We ran r2SCAN meta-GGA on Co2C (space group #58) and found that its G-modulus is 115 GPa and its tensile modulus is 299 GPa.

When Th2SnC2 (space group C2/c) is calculated with r2SCAN meta-GGA, the D_calc is 9.11 g cm⁻³, the energy of cohesion is 6.57 eV atom⁻¹ and the N(EF) is 0.357 per eV per atom.